Computed values

At the HSE06 hybrid DFT level, As4Se2S3 (space group C2/c) shows a calculated least direct gap of 1.58 eV and a calculated band gap with spin-orbit coupling of 1.38 eV.
According to r²SCAN+rVV10, Ba9Y2Si6O24 (space group R-3) has a formation energy of -3.39 eV/atom.